Calculated properties

With PBEsol at r2SCAN's lattice, we obtain for the complex formed by an aluminum atom occupying a silicon lattice site and a tin atom occupying a silicon lattice site in α-quartz silicon dioxide (charge 0, C1 symmetry, local vibrational mode: the only one, mostly of atoms other than the defect's Al, in a phonon gap) (remark: its lab check passed, but had no case like this) a harmonic frequency of 996 cm-1. With r2SCAN+rVV10, we obtain for the band of the symmetric C-H stretch of CH3 bonded to In (2 modes per cell) at the reacting site after the step O-H* + InMe3 → O-InMe2* + CH4 on hydroxylated (-111) face of monoclinic-phase HfO2 with singly coordinated OH at 2.3 nm⁻² and bridging OH at 2.3 nm⁻² (1.3 nm² cell) (remark: such values missed their lab check in r2SCAN+rVV10; noisy force constants; the product may have lower forms) a harmonic freq. (intensity-weighted avg.) of 3016 cm-1, an anharmonic vibrational frequency in the Morse approximation of 2888 cm-1 and a harmonic vibrational frequency upon H-to-D isotopic substitution of 2163 cm-1.